Q: What does HSE06 at r2SCAN's lattice give for a substitutional tin impurity at the indium site adjacent to a substitutional nitrogen impurity at the oxygen site in bixbyite indium oxide (Ia-3) (q = 0, point group C1)?
A: The N–Sn bond length at the defect is 2.067 Å.